At the TASK on r2SCAN geometries level, crystalline ZnTe (F-43m) containing 6.25 Br_Te impurities per hundred Te sites (1.1×10²¹ cm⁻³) (regular array of uncharged dopant atoms, r2SCAN+rVV10-optimized cell of the undoped host, spin-orbit effects omitted) (remark: not checked against measurements) shows a Fermi level relative to the conduction band minimum in the rigid-band model of the undoped host with the same number of electrons of 0.592 eV and a Fermi-level density of states N(EF) for the same number of electrons in rigid host bands of 6.2e+21 per eV per cm³.